Calculated properties

Compound  Case  Functional  Remark  Result
Si0.5Ge0.5(100), with OH on each dimer's Si and H on its Ge, on alternate sides of the row  etch step (*Ge)(*GeH)(*Si)Si(OH) + HF(g) + HF(g) → (*Ge)(*Si)SiF(OH) + *GeH2 + HF(g) (HF breaking the Si-Ge dimer bond, with a second HF as the proton's relay), at the Si that starts bonded to O at 1.66, Si at 2.36, Ge at 2.40 and Ge at 2.46 Å, whose 2.46 Å bond breaks, 1.22 nm² cell  r2SCAN+rVV10  not checked against measurements; one random arrangement of the alloy  total adsorption energy of the two co-adsorbed reactants (negative for exothermic adsorption) -1.46 eV
zinc-blende gallium monoarsenide  titanium at an interstitial site, charge +1, 3 unpaired electrons, no free-carrier scattering, 1e20 defects/cm³, 300 K, relaxation-time approximation  HSE06 (partly with r2SCAN force constants) + T-matrix and Boltzmann transport  the same calculation in r2SCAN missed its lab check on dopants that give free carriers; the defect's scattering is probably a little low; leaves out scattering by the defect's spin or reorientation  frequency below which phonons contribute 50% of κ$_{L}$ 1.5 THz; phonon MFP Λ at κ$_{cum}$/κ$_{L}$ = 50% 320 nm
clean β-Si$_{3}$N$_{4}$(0001) slab  surface Si atom (bonded to 3 N, and to C of the adsorbate; 0.2 Å below the adsorbate-free surface's top heavy atom) beside intact adsorbed Pt(MeCp)Me3, coverage 0.67 per nm²  HSE06 ΔSCF on r2SCAN+rVV10 geometries  its lab check passed, but had no case like this; the surface is metastable, as it has a lower form; partly dissociated, with a bond stretched by over 18%; at best metastable, as a reacted form is lower  Si 2p3/2 BE (vs. E$_{vac}$ of the adsorbate-free surface, one-point calibration to experiment) 106.51 eV; Si 2p3/2 CLS relative to the substrate component -0.30 eV
ZrSSe/PtSe$_{2}$ heterobilayer (top/bottom) in AbC/AcB stacking, upper layer S-Zr-Se bottom to top  sites lettered from the bottom, anions in capitals, strained to a common lattice  rev-vdW-DF2  not checked against measurements; sensitive to the choice of valence shells  vertical separation between the closest atomic planes of neighboring layers 3.024 Å